HSE06 run on CdHgZn₂Te₄ (space group Cm, monoclinic) finished: theoretical Eg (direct) = 1.230 eV
r2SCAN+rVV10 run on PbSnSTe (space group P2₁/m, monoclinic) finished: theoretical Eg (direct) = 0.693 eV
PBEsol+D3 run on Al₅As₃Sb₂ (space group Cm, monoclinic) finished: theoretical Eg (direct) = 1.198 eV
PBEsol+D3(BJ) run on Mg2Zn3S4Se (space group I-4m2), (100) surface, 3.9 Å film finished: theoretical Eg (direct) = 3.136 eV
r2SCAN+D3(BJ) run on Mo3S2Se3Te (space group Cm) finished: theoretical Eg (direct) = 1.340 eV
HSE06+D3(BJ) run on SbAt₃ (space group R3̄, rhombohedral) finished: theoretical Eg (direct) = 1.940 eV, direction-averaged hole mass mh (harmonic mean) = 0.725 m_e
SG4 run on YInO₃ (space group Pnma, orthorhombic), (001) surface plane, 5.5 Å thick film finished: theoretical Eg (direct) = 2.114 eV
HSE12s run on BaAg2SiS2Te2 (space group C2), (100) surface, 7.1 Å film finished: theoretical Eg (direct) = 2.747 eV
HSE06 run on Ti₂Te₃ (space group C2/m, monoclinic), (100) surface plane, 6.0 Å thick film finished: theoretical Eg (direct) = 0.485 eV
optB86b-vdW run on Sr2HgAsSb (space group Cmc21), (100) surface, 9.2 Å film finished: theoretical Eg (direct) = 1.021 eV
r²SCAN run on SrInAlGe₂ (space group P3m1, trigonal), (112̄0) surface plane, 6.5 Å thick film (remark: doubtful: the gap is so narrow that the bands may be crossed or inverted) finished: theoretical Eg (direct) = 0.043 eV
LDA run on lapieite (CuNiSbS₃), (010) surface plane, 11.1 Å thick film (remark: doubtful: the gap is so narrow that the bands may be crossed or inverted) finished: theoretical Eg (direct) = 0.139 eV